Task: estimate the r²SCAN+U and HSE06 result for ZnMnF4 [Pnc2].
Answer: k²_max (thickness-shear mode) 5.5 %, maximum effective transverse piezoelectric coefficient e_31,f 0.33 C/m2 and maximum thin-film energy harvesting figure of merit 1.5 GPa